First-principles data

At the rev-vdW-DF2 level, the reaction Ru(dmbd)(CO)2* → Ru(CO)2* + dmbd* on Ru(10-15) (dmbd: 2,3-dimethylbutadiene) shows a breaking Ru-C bond distance at the TS of 3.81 Å, a rigid-slab imaginary frequency at the first-order saddle point, given as a positive number of 41 cm^-1, a net QTAIM charge on the adsorbate in the transition state of -1.37 e and a zero-point energy correction to the forward activation energy of -0.02 eV.